Simulation summary

formula; space group; case; functional; remark; result
Nb4VC2N3; No. 8; -1% isotropic strain within the (001) plane; DFT (PBEsol); -; "longest distance from V to its first shell of neighbours 2.267 Å; strain normal to the (001) plane 0.686 %"
V2H; No. 21; -2.4% isotropic strain within the (100) plane; r2SCAN meta-GGA; -; "longest distance from V to its first shell of neighbours 1.751 Å; strain normal to the (100) plane 2.350 %"
VSn3S6Se2; P2/m; -1.6% biaxial strain in the (001) plane; PBE+D3(BJ); -; "longest distance from V to its first shell of neighbours 2.495 Å; strain normal to the (001) plane 1.822 %"
VWN2; Pmm2; -; DFT (PBEsol); -; longest distance from V to its first shell of neighbours 2.102 Å
TiVO4; No. 7; uniaxial strain ∥ [001]: +1.5%; DFT (PBE); -; "longest distance from V to its first shell of neighbours 2.049 Å; mean transverse strain -0.523 %"
WVO4; No. 10; uniaxial strain ∥ [001]: +0.75%; DFT (PBE); -; "longest distance from V to its first shell of neighbours 2.004 Å; mean transverse strain -0.276 %"
Zr2V3W4Mo; Cmm2; -; r2SCAN meta-GGA; -; longest distance from V to its first shell of neighbours 3.149 Å
VO2; No. 26; +3% isotropic strain within the (001) plane; DFT (PBE); not the ground state; "longest distance from V to its first shell of neighbours 2.078 Å; strain normal to the (001) plane -3.825 %"
VWC; No. 31; uniaxial strain ∥ [100]: -1.6%; DFT (PBE); -; "longest distance from V to its first shell of neighbours 2.062 Å; mean transverse strain 0.445 %"
MoPt2-type VPt2; -; +1.2% isotropic strain within the (100) plane; r2SCAN meta-GGA; -; "longest distance from V to its first shell of neighbours 2.885 Å; strain normal to the (100) plane -0.707 %"
CrVS4; No. 10; -3% isotropic strain within the (001) plane; PBE+D3(BJ); -; "longest distance from V to its first shell of neighbours 2.315 Å; strain normal to the (001) plane 2.746 %"
VPtSe4; C2/m; -0.8% biaxial strain in the (100) plane; PBE+D3(BJ); -; "longest distance from V to its first shell of neighbours 2.504 Å; strain normal to the (100) plane 0.897 %"